Calculated properties

| Compound | Space group | System | Functional | Remark | Result |
|---|---|---|---|---|---|
| CuRbS2 | Cmcm | - | DFT-r2SCAN | - | calculated density 2.769 g/cc; nearest-neighbor distance averaged over all atoms 2.491 Å; unit-cell edge length a 5.779 Å; b 13.35 Å; cell length c 6.630 Å; mean interatomic distance between rubidium and its 8 nearest neighbouring atoms 3.486 Å |
| WTe2 | - | sheet | DFT (LDA) | doubtful: it includes the strain energy of another functional's geometry | E_form -0.03 eV atom⁻¹ |
| Li2NaKTe2 | Pmma | 1 + 1 superlattice | DFT-PBEsol | - | volume 27.0 Å³ per atom |
| tungsten disulfide | - | freestanding sheet, two layers, parallel, S over S | optB88-vdW | - | CBM depth below vacuum 4.10 eV |
| ZnSiS3 | Cc | - | DFT-PBEsol | doubtful | hole conductivity effective mass (directional harmonic mean) 1.418 m0 |
| NiCoP2 | P-3m1 | - | DFT-PBE | - | calculated density 6.070 g/cc; nearest-neighbor distance averaged over all atoms 2.300 Å; unit-cell edge length a 3.411 Å; cell length c 4.874 Å; mean interatomic distance between phosphorus and its 6 nearest neighbouring atoms 2.317 Å |
| Sn2Co4VTi | P4/nmm | 2 + 2 superlattice | LDA (VWN) | - | net magnetic moment μ 0.54 μB/atom |
| NbTaN2 | Pmma | - | DFT-PBEsol | - | density of states within about 0.4 eV of the Fermi energy 0.190 states/eV per atom |
| Bi2Te2S | - | sheet, two layers, parallel, Te over S | RPBE+D3 | - | ionisation energy 5.19 eV |
| Bi2Te2Se | - | sheet, two layers, turned 180°, Te over Te | PBE+D3(BJ) | - | ionisation energy 5.16 eV |
| Zr2TiHfN4 | P-6m2 | 1 + 1 superlattice | PET-OMAD-S (machine-learned potential) | - | volume 11.0 Å³ per atom |
| CuCo | P4/mmm | 3 + 3 superlattice | DFT-PBE | - | net magnetic moment μ 0.81 μB/atom |
| GaInSeTe | - | freestanding sheet, two layers, turned 180°, Se over Te | HSE06@PBE | doubtful | ionisation energy 4.95 eV |
| GeC3 | P-4m2 | - | GFN1-xTB (tight binding) | - | volume 8.6 Å³ per atom |
| BiSbSe2Te | - | freestanding sheet, two layers, turned 180°, Se over Se | revPBE+D3(BJ) | - | ionisation energy 5.26 eV |
| BiLi4Ag2Sb | P4/nmm | 2 + 2 superlattice | DFT-PBE | doubtful: the cells may differ in a second way, such as a distortion that only some of them made, so their differences needn't come from the stated change | density of states within about 0.4 eV of the Fermi energy 0.193 states/eV per atom |